Calculated properties

a-In–Ga–Zn–O with cation ratio In:Ga:Zn = 2:3:1, Zn atom (bonded to 3 O and 1 H; to 4 O without the defect; 1.68 Å from the defect) at an O vacancy holding one H (charge +1; as H on metal; the missing O was bonded to 1 In, 1 Ga and 2 Zn; nearest metals Zn at 1.9 Å, Zn at 2.0 Å, Ga at 2.1 Å, In at 2.4 Å and In at 3.3 Å) by r2SCAN (remark: such values missed their lab check; a learned potential made the glass) → nuclear quadrupole coupling constant C_Q of ⁶⁷Zn 16.3 MHz, η (EFG) 0.53
P (Cmce), black-phosphorus-type structure, axes a < c < b, in tension along [100], other stresses relaxed by r²SCAN+rVV10 (remark: past the first instability in r2SCAN+rVV10) → min. P-P distance at max. stress (neighbors defined at zero strain) 2.2 angstrom, maximum P-P distance at maximum stress among pairs that are neighbors at zero strain 2.43 angstrom
2H-AlN, nearest-neighbor Zr_Al–V_N pair, charge +1, spin 1/2, about Cs symmetry, nucleus: Al with 3 N at 1.86 to 1.90 Å, 3.04 Å from the atom with the most spin, mean of 2 alike by HSE06 → ²⁷Al CQ 10.2 MHz, quadrupole asymmetry parameter 0.45, atomic spin population (Voronoi partitioning) 0.052 electrons, PAW-sphere s spin population of the atom 0.002 electrons, Np↑ − Np↓ in the atom's PAW sphere 0.005 electrons, Nd↑ − Nd↓ in the atom's PAW sphere 0.004 electrons
hydrogen interstitial (H_i) in a-In-Sn-Zn-O with In:Sn:Zn = 1:1:1, sample mean by DD-PBE0 (remark: a learned potential made the glass; the activation energy is too high, to judge by measurements on In-Ga-Zn oxides) → migration energy for long-range transport measured from the global-minimum site, charge state +1 1.44 eV